First-principles data

H interstitial in amorphous In-Zn-O (In:Zn = 2:1) (averaged across sites) was studied in HSE06 (relaxed in HSE06) + transition-state theory with r²SCAN prefactors (remark: a learned potential made the glass; not checked against measurements; in r2SCAN it would probably ionise first at some sites; a larger cell would probably lower r2SCAN's barrier at some sites; leaves out hops that are too fast for the theory, which lowers the mean), where its log10 of the lowest-barrier hop's rate per second (charge -1, H moves among the metals, at 100 °C) equals 0.1.

one H atom captured in an O vacancy in a-InGaZnO_x (In:Ga:Zn = 2:1:2) (averaged across sites) was studied in HSE06 + transition-state theory with r²SCAN prefactors (remark: a learned potential made the glass; not checked against measurements; in r2SCAN it would probably ionise first at some sites), where its log10 of the lowest-barrier hop's rate per second (charge +1, from H on metal to a hydroxyl, at 100 °C) equals -2.4 and its log10 of the lowest-barrier hop's rate per second (charge +1, from H on metal to a hydroxyl, at 250 °C) equals 2.0.

H_i defect in amorphous In-Ga-Zn oxide, cation ratio In:Ga:Zn = 5:1:6 (averaged across sites) was studied in HSE06 + transition-state theory with r²SCAN prefactors (remark: a learned potential made the glass; not checked against measurements; leaves out hops that are too fast for the theory, which lowers the mean), where its log10 of the lowest-barrier hop's rate per second (charge +1, the proton moves to another O, at 400 °C) equals 8.9.

an O vacancy in amorphous Ga-Zn oxide (Ga:Zn = 1:5) (mean over sites) was studied in DD-PBE0 + transition-state theory with r²SCAN prefactors (remark: a learned potential made the glass; not checked against measurements; in r2SCAN it would probably ionise first at most sites; a larger cell would probably lower r2SCAN's barrier at most sites), where its log10 of the lowest-barrier hop's rate per second (charge 0, the vacancy moves, at 100 °C) equals -9.5, its log10 of the lowest-barrier hop's rate per second (charge 0, the vacancy moves, at 250 °C) equals -2.8 and its log10 of the lowest-barrier hop's rate per second (charge 0, the vacancy moves, at 400 °C) equals 0.9.

one H atom captured in an O vacancy in a-InGaMgO_x (In:Ga:Mg = 1:1:1) (averaged across sites) was studied in HSE06 (relaxed in HSE06) + transition-state theory with r²SCAN prefactors (remark: a learned potential made the glass; not checked against measurements), where its log10 of the lowest-barrier hop's rate per second (charge +1, H moves among the metals, at 100 °C) equals -9.5, its log10 of the lowest-barrier hop's rate per second (charge +1, H moves among the metals, at 250 °C) equals -2.9 and its log10 of the lowest-barrier hop's rate per second (charge +1, H moves among the metals, at 400 °C) equals 0.8.

Within HISS + transition-state theory with r²SCAN prefactors, vacant O site in amorphous In–Ta oxide (In:Ta = 5:1) (averaged across sites) (remark: a learned potential made the glass; not checked against measurements; leaves out hops that are too fast for the theory, which lowers the mean) is found to have a log10 of the lowest-barrier hop's rate per second (charge +2, the vacancy moves, at 100 °C) of 2.8, a log10 of the lowest-barrier hop's rate per second (charge +2, the vacancy moves, at 250 °C) of 5.7 and a log10 of the lowest-barrier hop's rate per second (charge +2, the vacancy moves, at 400 °C) of 6.6.

Within HSE06 (relaxed in HSE06) + transition-state theory with r²SCAN prefactors, one H atom captured in an O vacancy in a-InGaZnO_x (In:Ga:Zn = 3:2:1) (averaged across sites) (remark: a learned potential made the glass; not checked against measurements; in r2SCAN it would probably ionise first at some sites) is found to have a log10 of the lowest-barrier hop's rate per second (charge +1, H moves among the metals, at 100 °C) of -7.6 and a log10 of the lowest-barrier hop's rate per second (charge +1, H moves among the metals, at 250 °C) of -1.6.

oxygen vacancy in amorphous In–Ga–Zn–O (In:Ga:Zn = 2:3:1) (averaged across sites) was studied in HISS + transition-state theory with r²SCAN prefactors (remark: a learned potential made the glass; not checked against measurements; in r2SCAN it would probably ionise first at most sites; a larger cell would probably lower r2SCAN's barrier at most sites), where its log10 of the lowest-barrier hop's rate per second (charge 0, the vacancy moves, at 400 °C) equals -2.3.

interstitial F in loosely packed, low-density amorphous InGaZnO4 (4.75 g/cm³) (averaged across sites) was studied in HSE06 (relaxed in HSE06) + transition-state theory with r²SCAN prefactors (remark: a learned potential made the glass; not checked against measurements; a lower hop is often missed; one hop doesn't show how mobile it is; leaves out hops that are too fast for the theory, which lowers the mean), where its log10 of the lowest-barrier hop's rate per second (charge -1, F moves to another place, at 100 °C) equals 0.5, its log10 of the lowest-barrier hop's rate per second (charge -1, F moves to another place, at 250 °C) equals 4.0 and its log10 of the lowest-barrier hop's rate per second (charge -1, F moves to another place, at 400 °C) equals 6.0.

H interstitial in amorphous In-Ti-O (In:Ti = 5:1) (averaged across sites) was studied in DD-PBE0 + transition-state theory with r²SCAN prefactors (remark: a learned potential made the glass; not checked against measurements; leaves out hops that are too fast for the theory, which lowers the mean), where its log10 of the lowest-barrier hop's rate per second (charge +1, the proton moves to another O, at 100 °C) equals 3.6, its log10 of the lowest-barrier hop's rate per second (charge +1, the proton moves to another O, at 250 °C) equals 6.4 and its log10 of the lowest-barrier hop's rate per second (charge +1, the proton moves to another O, at 400 °C) equals 8.0.

the O2 interstitial in amorphous Ga-Zn oxide with a cation ratio of Ga:Zn = 2:1 (sites beside voids, averaged) was studied in r²SCAN + transition-state theory (remark: a learned potential made the glass; not checked against measurements; it may sooner change its charge at most sites; a lower hop is often missed; one hop doesn't show how mobile it is), where its log10 of the lowest-barrier hop's rate per second (charge 0, O2 moves to another place, at 100 °C) equals -7.7, its log10 of the lowest-barrier hop's rate per second (charge 0, O2 moves to another place, at 250 °C) equals -2.2 and its log10 of the lowest-barrier hop's rate per second (charge 0, O2 moves to another place, at 400 °C) equals 0.9.